{"formula": "Rb17Sc3In16Hf2O40", "sg": "Pm", "xc": "r²SCAN", "shear modulus [GPa]": 46, "Young's modulus [GPa]": 117}
{"formula": "HgAs2O6", "sg": "P-31m", "case": "(11-20) face", "xc": "r²SCAN+rVV10", "surface energy [J/m2]": 0.94}